Computed values

C1 Hf1 (Fm-3m), Mn diffusion via vacancies, substitutional on the C site, paired with V_C | DFT (r2SCAN) | m_Mn, lowest-energy state 2.85 μ_B | defect-induced volume change upon relaxation, lowest-energy state 12.6 Å3 | minimum Mn-Hf distance in the ground state 2.28 Å | minimum Mn-C distance in the ground state 2.45 Å